Within DFT (r2SCAN), sigma-5 (310)[001] symmetric tilt grain boundary in fcc Cu with Se impurity (most stable site, one solute atom per 0.81 nm²) is found to have a shortest Se–Cu interatomic distance involving the solute of 2.32 Å, a q$_{Bader}$ of the Se solute of -0.58 e and a Voronoi atomic volume of segregated Se of 13.3 Å³.